* SrCaTi2O6 in I-42m, shear strain of +4.5% between the [100] and [001] directions: GGA-PBEsol electron effective mass m* 0.81 m0
* La2PbHfO6 in R-3, at p = 8 GPa: GGA-PBE electron effective mass m* 1.38 m0
* NaAgNb2O6 in R3: GGA-PBE (remark: doubtful) electron effective mass m* 0.93 m0
* Zn2Sn2P3As in C2, (010) biaxial strain, ε = +1%: GGA-PBEsol electron effective mass m* 0.05 m0
* LaPb2TaO6 in C2/m, +1.2% biaxial strain in the (001) plane: GGA-PBE electron effective mass m* 0.36 m0
* α-LiH2N in I-4, at p = 6 GPa: GGA-PBEsol electron effective mass m* 0.58 m0
* perovskite KZnF3 in Pm-3m, -2% uniaxial strain along [001]: GGA-PBEsol electron effective mass m* 0.44 m0
* Ge5Si9 in Cm, shear strain of +2.4% between the [001] and [010] directions: GGA-PBE electron effective mass m* 0.26 m0
* YNbO4 in P21/c, +1.2% uniaxial strain along [001]: revPBE (remark: doubtful: the differences between the cells may be largely numerical noise or rounding) electron effective mass m* 0.70 m0
* ZrSn2S6 in P-3m1: rev-vdW-DF2 electron effective mass m* 0.60 m0
* CsLiSnN2 in P-4m2, -0.5% biaxial strain in the (001) plane: GGA-PBEsol electron effective mass m* 0.21 m0
* Mg5S4Se in R3m: GGA-PBEsol electron effective mass m* 0.24 m0
* Li2Sn2O5 in Ccc2: GGA-PBEsol electron effective mass m* 0.41 m0
* Be2LuN2Cl in P-6m2: GGA-PBEsol electron effective mass m* 0.88 m0
* TiO2 in P3221, cell parameters taken from SnO2: GGA-PBEsol electron effective mass m* 1.76 m0 [experiment: unstrained TiO2 (anatase, I41/amd): electron mass = 1 m_e (smallest effective mass, slightly oxygen-deficient)]
* Sc2GaAl3N6 in Cm, uniaxially strained by +2% along [001], zero transverse strain: LDA electron effective mass m* 0.29 m0
* BaTe2 in I4/mcm, (001) biaxial strain, ε = -1%: r²SCAN electron effective mass m* 0.39 m0
* LuScSi2O7 in C2/m, C2 ordered phase, 67% dissimilar pairs: mBJ electron effective mass m* 4.24 m0
* Li2MgSb2O7 in I4/mmm: GGA-PBE electron effective mass m* 0.34 m0
* KMgYN2 in P-4m2, at 1 GPa: LDA electron effective mass m* 0.32 m0
* rhombohedral perovskite LaAlO3, +1.5% uniaxial strain parallel to [11-20]: GGA-PBE electron effective mass m* 0.69 m0
* CdSnO3 in C2/m: GGA-PBEsol electron effective mass m* 0.20 m0
* Mg5S2Se2Te in R3m: LDA electron effective mass m* 0.20 m0
* demicheleite-(I) (BiSI) in Pnma: PBE+D3(BJ) electron effective mass m* 0.32 m0